compound & symmetry & theory & lowest zone-center optical phonon frequency (negative if imaginary) [1/cm] \\
\hline
In1 Pd1 Ti1 & P$\bar{6}$2m & SevenNet-l3i5 (machine-learned potential) & 31.36 \\
S8 Se2 Sn5 & C2/m & rVV10 & 36.49 \\
In1 S1 Se1 Zr1 & R3m & DFT (PBEsol) & 22.93 \\
Al5 Co4 Pd1 & P4/mmm & MACE-MPA-0 (machine-learned potential) & 80.01 \\
Ag1 Au1 Pt2 Sc4 & R$\bar{3}$m & DFT (PBEsol) & 40.16 \\
I6 In1 Y1 & C2 & PET-OMAD-S+D3(BJ) (machine-learned potential) & 39.00 \\
Mo1 Nb2 W1 & F$\bar{4}$3m & DFT (PBEsol) & 181.4 \\
Co1 Cu1 Ni2 & I4/mmm & SevenNet-l3i5 (machine-learned potential) & 182.6 \\